MEAM (force field) predicts that CoFe2Mn (space group I4/mmm) has a lowest q = 0 optical phonon frequency ν_opt (minus sign if imaginary) of 169.4 1/cm.